orthorhombic YCoAlGa in Cmc2_1; LDA; mean density of states in a window of roughly ±0.2 eV centred on EF 0.757 states/eV per atom
ZrVW in Imma; rev-vdW-DF2; mean density of states in a window of roughly ±0.2 eV centred on EF 1.197 states/eV per atom
cubic ScIrCoGe in F-43m; SCAN+rVV10; mean density of states in a window of roughly ±0.2 eV centred on EF 0.295 states/eV per atom; average Fermi velocity 5.275 10⁵ m/s; spin polarisation in the vicinity of the Fermi level 74.47 %; maximum spin magnetic moment on a single atom 1.383 μ_B
trigonal Ir3CuAl6 in P3m1; PBEsol; mean density of states in a window of roughly ±0.2 eV centred on EF 0.400 states/eV per atom
orthorhombic Zr2TaNbGe2 in Immm, -2.4% biaxial strain in the (001) plane; PBEsol (remark: doubtful: the average over energy may be far from the value at the Fermi level itself, and can even change the other way); mean density of states in a window of roughly ±0.2 eV centred on EF 0.434 states/eV per atom
tetragonal RbSnTe2 in I4/mcm; HLE17; mean density of states in a window of roughly ±0.2 eV centred on EF 0.396 states/eV per atom
Fe5Si in C2/m, spins ferromagnetic; LDA; mean density of states in a window of roughly ±0.2 eV centred on EF 0.877 states/eV per atom; spin polarisation in the vicinity of the Fermi level 22.02 %; maximum spin magnetic moment on a single atom 2.143 μ_B
SrCa4Ag5 in P4/mmm, +0.5% biaxial strain in the (001) plane; r2SCAN; mean density of states in a window of roughly ±0.2 eV centred on EF 0.679 states/eV per atom; strain-induced change in total energy 0.326 meV per atom; mean biaxial stress (tension positive) 0.385 GPa